Simulation summary

With r2SCAN+rVV10, we obtain for Ni3GeTe2 (P63/mmc) a mean atomic volume of 18.1 Å³/atom.